Computed values

With r2SCAN, we obtain for a (101̄0) slab of IrGa₂ (P6̄2m, hexagonal) (6.1-Å-thick slab) an average distance from each atom to its closest neighbor of 2.508 angstrom, a slab thickness d between the centres of the outermost atoms of 4.566 angstrom and a minimum interatomic distance of 2.478 angstrom. Calculations on a (101) slab of Co₅BSi₂ (I4/mcm, tetragonal) (7.7-Å-thick slab) with r2SCAN yield an average distance from each atom to its closest neighbor of 2.130 angstrom, a slab thickness d between the centres of the outermost atoms of 6.671 angstrom and a minimum interatomic distance of 1.944 angstrom. Calculations on a (001) slab of CdTe (P4₂/mnm, tetragonal) (11.5-Å-thick slab) with r2SCAN yield an average distance from each atom to its closest neighbor of 2.772 angstrom, a slab thickness d between the centres of the outermost atoms of 9.732 angstrom and a minimum interatomic distance of 2.739 angstrom. Calculations on a (110) slab of MnFeAl₂ (Fm3̄m, cubic) (8.2-Å-thick slab) with PBEsol yield an average distance from each atom to its closest neighbor of 2.515 angstrom, a slab thickness d between the centres of the outermost atoms of 6.766 angstrom and a minimum interatomic distance of 2.500 angstrom.